Calculated properties

Compound; Symmetry; System; Method; Remark; Result; observed
Cu2FeSc8; No. 12; -; r2SCAN+rVV10; -; "elongation ratio of the Wulff shape 1.02; flatness of the Wulff polyhedron 1.021; surface area fraction of the dominant form on the equilibrium crystal shape 20 %; Wulff-shape surface energy Σγ_hkl A_hkl/ΣA_hkl 1.60 J m-2; formation energy of a 5 nm nanoparticle 0.141 eV/atom; degree of sphericity of the equilibrium crystal habit 0.96"; -
In3Zr3Hf2; No. 71; (001)-oriented surface; RPBE; on the first side of (001), next to Zr; "RPBE activation energy for NH3 dissociation from the gas phase 0.27 eV; ΔE‡(NH3* dissociation, RPBE) 1.06 eV; RPBE energy of the NH3 dissociation transition state relative to the gas-phase molecule and clean surface 0.27 eV; final-state energy EFS for NH3 dissociation (adjacent fragments, RPBE) -1.07 eV"; -
WCr7Ho8O32; No. 23; -; r2SCAN+U; -; bulk modulus B 143 GPa; -
spinel magnesium gallium oxide; No. 227; -; G0W0@r2SCAN; -; bandgap calculated with G0W0 6.04 eV; -
LaCO; No. 12; -; r2SCAN; -; "density 5.34 g/cm3; ΔE vs. competing phases 34 meV/atom; cohesive energy Ec 6.92 eV/atom"; -
zinc-blende indium(III) phosphide; No. 216; spin-restricted; r2SCAN; -; "density 4.70 g/cm3; cohesive energy Ec 3.27 eV/atom"; "InP (F-43m): density = 4.787 g/cm³ (300 K); InP (sphalerite, F-43m): cohesive energy = 157.4 kcal/mol (heat of atomization from formation and evaporation heats)"
Mn16O3SF24; No. 121; -; r2SCAN+U; -; V/N 12.5 Å³/atom; -
monoclinic ZrO2; P21/c; In on Zr's site; the study of a defect (r2SCAN, against HSE06's band edges); -; defect formation energy E_f (EF at midgap, most favorable chemical potentials) 0.40 eV; -
MoPt2-type Pt2W; -; -; r2SCAN, at 300 K with vibrations; -; phonon-corrected volume V at 300 K from the r2SCAN meta-GGA 15.28 Å³/atom; -
La2PbTe; P4/mmm; -; r2SCAN+rVV10; -; V/N 34.9 Å³/atom; -
MgSb2Te4; No. 166; -; r2SCAN; -; net spin moment 0.00 μB per atom; -
Pd13B2; No. 2; (011)-oriented surface; r2SCAN; -; specific surface energy 1.64 J m-2; -
Al3ScN4; No. 8; -; HSE06; -; theoretical min. direct gap 5.09 eV; -
scheelite-type barium tungsten oxide; -; -; HSE06; -; theoretical bandgap 6.42 eV; -
In3Au3Ba; No. 59; (001)-oriented surface; r2SCAN; -; adsorption energy of intact NH3 (r²SCAN) -0.63 eV; -
HfTi2O6; C2/m; -; r2SCAN+U; -; "shear elastic modulus 78 GPa; modulus of elasticity 203 GPa"; -
AlCuTm; No. 189; -; r2SCAN; -; V/N 18.2 Å³/atom; -
AlTm2Te; No. 63; -; r2SCAN+rVV10; 4f moments left out; net spin moment 0.00 μB per atom; -
AuSbO3; No. 12; -; r2SCAN; -; bulk modulus B 77 GPa; -
Sn4CaTe5; No. 139; (110)-oriented surface, against: InP; band alignment (HSE06, as a correction to r2SCAN+rVV10); about 0.8 eV more on a face of like energy; "Ev(InP) − Ev at the HSE06 level -1.52 eV; barrier height min(Φe, Φh) from InP at the HSE06 level -1.52 eV"; -
Ca3Al2Ge3; Pnma; (201) surface; r2SCAN; -; work function φ 2.89 eV; -
PdTe5; No. 10; (10-1)-oriented surface; r2SCAN; -; work function φ 4.74 eV; -
AuAgTeS3; No. 14; -; r2SCAN; -; ΔEf -0.04 eV/atom; -
Ba3Si4P6; No. 11; -; r2SCAN; -; ΔEf -0.81 eV/atom; -